lone Ir adatom on Ir(111) strained biaxially by +1.5% / r2SCAN+rVV10 / distance to the closest Ir atom at the energetically most favorable site: 2.41 angstrom / elevation above the unadsorbed surface's outermost atom at the energetically lowest site: 1.67 angstrom / QTAIM (Bader) charge at the minimum-energy site: -0.07 e / magnitude of the adatom's Hirshfeld magnetic moment (spin only) at the lowest-energy site: 0.66 μB / hcp versus fcc hollow energy difference, hcp minus fcc: -0.154 eV